Compound  Space group  Case  Theory  Result
Al2SSe2  I41md  at 4 GPa  GLLB-SC  mean electron effective mass 0.39 electron masses
Cu$_4$SiGeS$_6$  No. 1  -  TASK  hole mass (harmonic mean over directions) 0.652 m_e